With r2SCAN+rVV10, we obtain for a surface O atom (bonded to 2 Zn, and to Si of the adsorbate; 0.1 Å below the adsorbate-free surface's top heavy atom) beside the adsorbed product of the step SiCl3* → SiCl2* + Cl* (earlier: Si2Cl6 dissociates at its bond to SiCl3; SiCl3 = trichlorosilyl) on bare wurtzite ZnO(10-10) (coverage 0.75 per nm²) (remark: the product may have lower forms) a d_O-Zn of 2.01 Å and an O(surface)-Si(adsorbate) bond distance of 1.63 Å.